{"compound": "LaIr2B2", "space_group": "Fddd", "method": "r2SCAN", "formation energy [eV/atom]": -0.8}
{"compound": "TaOI3", "space_group": "P63/mcm", "system": "(11-20) surface", "method": "r2SCAN+rVV10", "surface energy [J/m2]": 0.1}
{"compound": "orthorhombic La3Na11H8O6", "space_group": "Cmmm", "method": "HSE06", "formation energy [eV/atom]": -1.3}
{"compound": "orthorhombic Sc3B2C3", "space_group": "Cmmm", "method": "r2SCAN", "shear modulus [GPa]": 93, "Young's modulus [GPa]": 229}